Task: estimate the r2SCAN+rVV10 with HSE06 band edges result for the point defect S(N) in hexagonal antiperovskite Ba3SbN.
Answer: charge-state transition level (+/0) under the CBM 0.01 eV